Simulation summary

| compound | symmetry | functional | mean electron mass [m_e] |
|---|---|---|---|
| tetragonal BLiN2Na2 | I4/mmm, no. 139 | GGA-PBEsol | 0.48 |
| orthorhombic O4PtSr2 | Cmmm, no. 65 | HSE | 1.45 |